DFT results

BiPbPt [No. 216] by r2SCAN+rVV10 -> formation energy -0.17 eV/atom
In2MoZr2Li [No. 123] by r²SCAN -> volume 20.1 Å³/atom
Be12Nb [No. 139] by r²SCAN -> spin polarisation of the current, negative for the minority spin 0.0 %, lowest plasma frequency of any direction 4.21 eV, highest plasma frequency of any direction 5.55 eV, resistivity times mean free path 16.1 10⁻¹⁶ Ω m², product of resistivity and mean free path along the best axis 11.3 10⁻¹⁶ Ω m², resistivity times mean free path, along the worst axis 20.5 10⁻¹⁶ Ω m²
double perovskite ReSr2LiO6 [No. 87] by HSE -> calculated least direct gap 3.30 eV
CsF3 [I4/mcm] by r²SCAN -> density 3.80 g/cm³, energy above competing phases 16 meV/atom, cohesive energy 2.39 eV/atom
Ge2SeSF4 [No. 44] by r2SCAN+D4 -> formation energy -1.67 eV/atom
Pd2TlTe2 [No. 139] by GGA-PBE -> volume 26.1 Å³/atom
FeRh3 [Cmmm] by r²SCAN -> largest atomic moment 3.35 μB, magnetisation 0.00 T, size of the spin polarisation at Fermi level 0.0 %, lead of parallel spins over the best other order -61 meV per magnetic atom
Bi2Pd2Li3 [No. 160] by r²SCAN -> width of the clear window above the lowest plasmon 0.00 eV, width of the hyperbolic range of photon energy 0.00 eV, chroma C* 54, lightness L* 80, redness a* 12, yellowness b* 53
Au3La [No. 59] by r2SCAN+rVV10 -> volume 22.0 Å³/atom
NiH [Fm-3m] by GGA-PBEsol -> phonon-limited resistivity at 300 K along the best direction 4.18 μΩ cm, ratio of the highest to the lowest resistivity by direction 1.00, phonon-limited resistivity at 77 K by Ziman's formula 0.32 μΩ cm, rise of the phonon-limited resistivity with temperature at 300 K 0.56 % per K, Drude lifetime of the electrons at 300 K 34.9 fs, plasma energy in PBEsol 5.80 eV
half-Heusler LiGaSn [F-43m] by GGA-PBEsol -> mean linear thermal expansion at 300 K in the full quasi-harmonic approximation by PBEsol 20.7 10⁻⁶/K, share of the other modes' expansion at 300 K that stiffening modes cancel, by PBEsol 0.0 %